Computed values

Within r2SCAN-D4//ωB97X-D3(BJ), the gas-phase dissociation MnH(CO)3 → Mn(CO)3 + H (remark: not checked against measurements; a ground state's spin is unsure) is found to have a BDE at 0 K of 2.46 eV.
Within ωB97M-V/SMD//B3LYP-D4 with no outer waters, [Ca(C$_6$H$_4$O$_2$)(H$_2$O)$_6$](aq) (capped octahedral, singlet, ligand bound by 1 phenolic O; ligand, in any protonation state: catecholate) is found to have a highest occupied orbital eigenvalue ε$_H$ of -7.034 eV, an energy of the lowest unoccupied molecular orbital (which may be diffuse) of 0.487 eV, a continuum solvation energy of -231.7 kJ mol⁻¹ and a molecular electric dipole moment of 22.95 D.
Within a collision-limit estimate on ωB97M-V//PBE0-D3(BJ) with Lindemann falloff, the gas-phase reaction Al(CH3)BrCl → AlBrCl + CH3 (remark: not checked against measurements) is found to have an upper bound on the rate constant as log10(k/s⁻¹), 300 °C, 100 Pa N$_2$ of -14.7.
A Cl atom (bonded to Si, and to Zn of the surface) of intact adsorbed Si2Cl6 on amorphous InGaZnO$_4$ surface with OH at an areal density of 6.9 nm⁻² (coverage 0.86 per nm²) was studied in r2SCAN on r2SCAN+rVV10 geometries (remark: one small patch, and a learned potential made the glass; the surface is metastable, as it has a lower form; at best metastable, as a reacted form is lower; a bond of the surface opens), where its ground-state QTAIM charge of Cl equals -0.72 e, its Cl Bader charge (core-hole state, incl. hole charge) equals -0.01 e and its Bader electron gain ΔN of the adsorbate in response to core ionization (overestimates the transferred charge) equals 0.20.
Within r2SCAN+rVV10, H2O adsorbed on α-cristobalite SiO2(101) with 4.9 single silanols per nm² (coverage 0.61 per nm², intact) is found to have a Bader net charge on the adsorbed molecule or its fragments of 0.02 e and a vacuum-level change caused by the adsorbate of -0.32 eV.
Within harmonic transition-state theory on rev-vdW-DF2, dissociation of adsorbed CCN into C2* and N* on Si-terminated t-WSi$_2$(112) (tetragonal) (remark: this method missed its lab check on barriers; a much lower path may exist) is found to have a base-10 logarithm of the forward reaction rate constant in s⁻¹ at 200 °C of -4.5, a base-10 logarithm of the forward reaction rate constant in s⁻¹ at 300 °C of -1.5, a base-10 logarithm of the forward reaction rate constant in s⁻¹ at 400 °C of 0.7 and a log10 of the backward rate constant in site⁻¹ s⁻¹ at 300 °C and unit coverages of 1.8.
The reaction N-H* + Hf(NO3)4 → N-Hf(NO3)3* + HNO3 on AlN(0001) surface terminated by NH$_2$ on three quarters of the top Al and by NH$_3$ on the remaining quarter (1.00 nm² cell) was studied in optB88-vdW//r2SCAN+rVV10 (remark: not checked against measurements; the polar slab has an unscreened field), where its ΔE$_{rxn}$ (separated reactants → separated products) equals -0.34 eV.
the gas-phase reaction Si(CH3)3(OCH(CH2N(CH3)2)(CH3)) → Si(CH3)3(OCHCH3) + CH3N(CH2)CH3 was studied in a collision-limit estimate on r2SCAN-D4//PBE0-D3(BJ) with Lindemann falloff (remark: not checked against measurements), where its upper bound on the rate constant as log10(k/s⁻¹), 300 °C, 100 Pa N$_2$ equals -4.2.
the reaction CH2C(O)CHCO* → CHC(O)CHCO* + H* on Ru(10-11) was studied in RPBE//rev-vdW-DF2, where its activation energy from the adsorbed reactant equals 0.86 eV.
Within r²SCAN, an Ge atom dissolved interstitially in amorphous Si$_3$N$_4$ (charge +1, Fermi level at mid-gap, mean over cells' lowest sites) (remark: not checked against measurements; a learned potential made the glass; the guest binds to a flaw of the glass in some cells; charge or spin leaves the guest in some cells) is found to have a solution energy referenced to bulk Ge of 2.66 eV and a solution energy with a gas-phase Ge atom as reference of -1.22 eV.
A carbon–fluorine defect pair (C$_{\mathrm{Si}}$–F$_{\mathrm{i}}$) in diamond cubic silicon (charge +1, C1 but nearly Cs symmetry, local vibrational mode: the 3rd highest of 4, mainly a stretch of Si-F) was studied in r²SCAN, where its KE(defect F)/KE(mode) equals 0.63, its fraction of the mode's kinetic energy on a Si atom 1.73 Å from the defect's F atom equals 0.23, its KE(defect C)/KE(mode) equals 0.06 and its angle of the mode eigenvector to a ⟨111⟩ axis at the defect's fluorine atom equals 3 degrees.
Within r2SCAN-D4/SMD//B3LYP-D4 with no outer waters and a literature proton hydration energy, the aqueous half-reaction [Cu(C2H3O2)(H2O)5]⁺ + e⁻ ⇌ [Cu(C2H3O2)(H2O)] + 4 H2O (ligand, in any protonation state: acetate) (remark: the same calculation in ωB97M-V/SMD missed its lab check; the method's mean absolute error on like measurements is 0.26 V) is found to have an E° vs SHE of 0.11 V.
substitutional Nb on the Ga site at the 180° domain wall lying in the (10-10) plane of wurtzite GaN (the zigzag inversion boundary IDB*, charge +2, one defect per 99 Å² of wall, wall moving held flat) was studied in LDA on r2SCAN+rVV10 geometries (remark: not checked against measurements), where its domain-wall propagation barrier in the absence of the defect, at equal wall area equals 3.459 eV.
Within HSE06 (partly with r2SCAN force constants) + T-matrix and Boltzmann transport, Zn on In's site in wurtzite InN (P63mc) (charge -1, no free-carrier scattering, 1e20 defects/cm³, 300 K, relaxation-time approximation) (remark: the same calculation in r2SCAN missed its lab check on dopants that give free carriers; the defect's scattering is probably a little low) is found to have a vibrational frequency below which modes carry 50% of the phonon heat flux of 2.1 THz and a phonon MFP Λ at κ$_{cum}$/κ$_L$ = 50% of 260 nm.
Within transition-state theory on rev-vdW-DF2//r2SCAN+rVV10, tetrakis(dimethylamido)molybdenum adsorbed on a full inhibitor layer of bis(dimethylamino)dimethylsilane (bound by SiMe2(NMe2)2 → SiC4H12N* + C2H6N*; 1.1 per nm²) on bare TiN(100) (1.78 nm² cell) (remark: not checked against measurements; its electronic state is in doubt; with estimated vibrations) is found to have a decadic logarithm of the molecular desorption rate constant in s⁻¹ at 150 °C of 12.7.
the gas-phase reaction Co(CO)2(NO)(N2) → Co(CO)(NO)(N2) + CO was studied in ωB97M-V//PBE0-D3(BJ) (remark: this method missed its lab check; the functionals disagree widely; spin-contaminated), where its enthalpy of bond dissociation at 298 K equals 112.8 kJ mol⁻¹, its ΔG$_{rxn}$ at 298 K and 1 bar equals 65 kJ mol⁻¹, its ΔG$_{rxn}$ at 500 K and 1 bar equals 31 kJ mol⁻¹ and its ΔG$_{rxn}$ at 700 K and 1 bar equals -2 kJ mol⁻¹.
Within DD-PBE0 on r2SCAN+rVV10 geometries, anatase-type TiO$_2$ containing 1 oxygen vacancy and 2 Ti-site La for every 8 formula units (lowest arrangement found, stress-free, space group P1) (remark: not checked against measurements; the anatase cell is probably only metastable; the anatase cell is partly reconstructed) is found to have a computed energy band gap of 4.3 eV.
Within ωB97M-V/C-PCM//B3LYP-D4, the aqueous-phase cleavage of the SiF$_2$-Si backbond by HF on an edge of the H-capped Si10 cage model of Si(100) (3 further explicit waters, etchant at 1 mol/L, associative path) (remark: this method missed its lab check; the change with temperature is unreliable; B3LYP-D4 and ωB97M-V disagree, so the saddle may be misplaced) is found to have a log10 k (Eyring, per bond, k in s⁻¹, 80 °C, 1 M etchant) of 0.5.
MoO(acac)2(OH) adsorbed on Mo(321) (acac: acetylacetonate) was studied in r2SCAN+rVV10//rev-vdW-DF2 (remark: the same calculation in rev-vdW-DF2 missed its lab check), where its E$_f$ (vs. Mo(s), CH$_4$(g), H$_2$O(g), H$_2$(g)) equals 3.12 eV.
Within ωB97M-V//ωB97X-D3(BJ), gaseous NiCl2(NHMe2) (name: dichloro(dimethylamine)nickel) is found to have a ΔE$_{relax}$ (anion, neutral geometry → anion geometry) of -0.09 eV.
Within r²SCAN, an O atom (neighbours Ga at 1.88 Å (which has 4 O), Ga at 1.91 Å (4 O), Zn at 1.97 Å (3 O); 5.93 Å from the defect) at an O vacancy holding one H (charge 0; as H on metal; the missing O was bonded to 2 Ga and 2 Zn; nearest metals Zn at 1.8 Å, Zn at 2.2 Å, Ga at 2.7 Å, Ga at 3.1 Å and Ga at 3.4 Å) in amorphous In-Ga-Zn-O (In:Ga:Zn = 1:3:6) (remark: not checked against measurements; a learned potential made the glass; this form is never the stable one in HSE06) is found to have a ¹⁷O isotropic hfcc of -93.0 MHz, a ¹⁷O HFC tensor principal value of least magnitude of -83.0 MHz, an intermediate-magnitude principal value of the ¹⁷O hyperfine tensor of -83.0 MHz and a ¹⁷O hyperfine tensor eigenvalue of greatest magnitude of -114 MHz.
Within r²SCAN, a titanium–oxygen defect pair (Ti$_{\mathrm{Hf}}$–O$_{\mathrm{i}}$) in monoclinic hafnia (P2$_1$/c) (charge 0, on the O site with 3 Hf at 2.04 to 2.14 Å) (remark: such values missed their lab check, which had only other elements; the frozen core may make Hf's shifts 10 to 20% too large) is found to have a Hf 4f binding energy shift relative to defect-free bulk in the initial-state approximation (single atom 2.5 Å from the defect centre) of 0.29 eV, a Hf 4f binding energy shift relative to defect-free bulk in the initial-state approximation (single atom 2.6 Å from the defect centre) of 0.13 eV, a Hf 4f binding energy shift relative to defect-free bulk in the initial-state approximation (single atom 4.0 Å from the defect centre) of 0.17 eV and a Hf 4f binding energy shift relative to defect-free bulk in the initial-state approximation (single atom 4.1 Å from the defect centre) of 0.04 eV.
The reaction N-H* + HfCp(NMe2)3 → N-Hf(C5H5)(NMe2)2* + HNMe2 (HfCp(NMe2)3 = (cyclopentadienyl)tris(dimethylamido)hafnium) at a full inhibitor layer of acetic acid (bound by AcOH + NH2* → C2H3O2* + NH3; 4.3 per nm²), less one molecule per cell, on a-Si$_3$N$_4$ slab terminated by NH$_2$ (4.3 nm⁻²) and NH (4.3 nm⁻²) (1.16 nm² cell, gas at 10 Pa) was studied in transition-state theory on HSE06-D3(BJ)//r2SCAN+rVV10 (remark: not checked against measurements; its edge-sharing tetrahedra may be unusually reactive; one patch of a glass that a learned potential made; the slab has a lower form; with estimated vibrations), where its log10 of the site-normalised net rate (s⁻¹) at 150 °C, parallel reactions not considered equals -12.6, its log10 of the site-normalised net rate (s⁻¹) at 250 °C, parallel reactions not considered equals -11.2 and its log10 of the site-normalised net rate (s⁻¹) at 350 °C, parallel reactions not considered equals -10.2.
the aqueous cleavage of the Si-O bond of Si(OSi(OH)3)(OH)2-OSi(OH)3 (a cluster model of SiO2) by acid hydrolysis with H3O⁺ (3 further explicit waters, etchant at 1 mol/L, associative path) was studied in LC-ωPBE-D3(BJ)/SMD//B3LYP-D4 (remark: this method missed its lab check; probably too high, as the hydronium must stay beside the bond), where its Gibbs free energy barrier at 25 °C (largest rise from the reactants or any preceding minimum) equals 85.0 kJ mol⁻¹ and its log10 k (Eyring, per bond, k in s⁻¹, 25 °C, 1 M etchant) equals -2.1.